DFT results

| formula | space group | system | functional | shortest distance between the two Nb atoms [Å] |
|---|---|---|---|---|
| tetragonal Zn2Rh2NbHf7 | I4/mmm | far configuration | r2SCAN meta-GGA | 5.716 |